r²SCAN run on YIn2Pb (P4/mmm), (212) facet finished: surface energy γ = 0.67 J/m2
r²SCAN run on Lu2ZrO5 (C2/c), (100) facet finished: surface energy γ = 1.44 J/m2
r2SCAN+rVV10 run on InSn3Bi (P21/m), (001) facet (remark: perhaps lowered by a distortion) finished: surface energy γ = 0.50 J/m2
r²SCAN run on La2CuGe6 (Amm2), (011) facet finished: surface energy γ = 0.79 J/m2
r2SCAN+rVV10 run on Ag2ZnSnTe3S (Cm), (001) facet finished: surface energy γ = 0.40 J/m2
r2SCAN+rVV10 run on Ca4Sb2S (I-42d), (100) surface (remark: may be polar) finished: surface energy γ = 0.90 J/m2
r2SCAN+rVV10 run on Na2HgSiTe4 (C2), (121) surface (remark: perhaps lowered by a distortion) finished: surface energy γ = 0.33 J/m2
r²SCAN run on Ti3Pd5 (P4/mmm), (110) surface finished: surface energy γ = 1.66 J/m2